Calculated properties

a-InGaZnO4 at a low density of 5.24 g/cm³, Ga atom (bonded to 4 O; 3.70 Å from the defect) at an O vacancy holding one H (charge +1; as H on metal; the missing O was bonded to 2 Ga and 1 Zn; nearest metals Ga at 1.7 Å, Zn at 1.8 Å, Ga at 2.8 Å, Zn at 3.4 Å and Ga at 3.7 Å) / LAK on r²SCAN geometries (remark: such values missed their lab check; a learned potential made the glass; the structure isn't a minimum in HSE06; includes a lasting rearrangement of the glass) / quadrupole coupling C_Q of ⁷¹Ga: -16.7 MHz